Computed values

ordered Mg0.4Zn0.4Cd0.2Se0.8Te0.2 (space group Cm), ordered R3m structure with 40% unlike-atom pairs by PBEsol → total energy with respect to the Cm configuration with 47% unlike-atom pairs 5.575 meV atom⁻¹